HSE06 predicts that an Ag dopant on a Si site in 4H-SiC (4H polytype, charge -2, spin 1/2, on the hexagonal site of Si, about C1 symmetry, nucleus: Si with 4 C at 1.84 to 1.90 Å, 1.84 Å from the atom with the most spin) (remark: rough, as it's sensitive to the k-mesh; the isotropic part lacks core polarization) has a ²⁹Si principal hyperfine coupling constant (smallest in magnitude) of 20.6 MHz, a ²⁹Si principal hyperfine coupling constant (intermediate in magnitude) of 22.5 MHz and a largest-magnitude principal value of the ²⁹Si hyperfine tensor of 23.1 MHz.

HSE06 predicts that a defect pair of a substitutional Te atom and a substitutional S atom in Si-I (charge +1, spin 1/2, about Cs symmetry, nucleus: Si with 1 S at 2.31 Å and 3 Si at 2.33 to 2.35 Å, with the most spin, mean of 2 alike) (remark: probably depends on the cell's size; sensitive to the k-mesh; the isotropic part lacks core polarization) has a ²⁹Si principal hyperfine coupling constant (smallest in magnitude) of -19.1 MHz, a ²⁹Si principal hyperfine coupling constant (intermediate in magnitude) of -19.3 MHz and a largest-magnitude principal value of the ²⁹Si hyperfine tensor of -45.7 MHz.

HSE06 predicts that C on N's site next to C on N's site in Si2N2O (space group Cmc21) (charge -1, spin 1/2, about C1 symmetry, nucleus: Si with 1 O at 1.64 Å, 1 N at 1.75 Å and 2 C at 1.75 to 1.80 Å, 1.8 Å from the atom with the most spin) (remark: the isotropic part lacks core polarization) has a ²⁹Si principal hyperfine coupling constant (smallest in magnitude) of 34.8 MHz, a ²⁹Si principal hyperfine coupling constant (intermediate in magnitude) of 36.2 MHz and a largest-magnitude principal value of the ²⁹Si hyperfine tensor of 37.2 MHz.

HSE06 predicts that Al on Si's site next to F on O's site in HfSiO4 (space group I41/amd) (charge +1, spin 1/2, about C1 symmetry, nucleus: Si with 4 O at 1.63 Å, 3.28 Å from the atom with the most spin) (remark: the isotropic part lacks core polarization) has a ²⁹Si principal hyperfine coupling constant (smallest in magnitude) of 1.62 MHz, a ²⁹Si principal hyperfine coupling constant (intermediate in magnitude) of 2.47 MHz and a largest-magnitude principal value of the ²⁹Si hyperfine tensor of 2.73 MHz.